Computed values

Sn2SiGe3 (P1), neutral Ge vacancy (site 2 of 6), 24-atom cell, from the pure elements | DFT-PBEsol (remark: doubtful) | formation enthalpy 1.9 eV
AuLaOS (Cmme), neutral oxygen vacancy (V_O), 32-atom cell, from the pure elements | SevenNet-l3i5 (machine-learned potential) | formation enthalpy 4.8 eV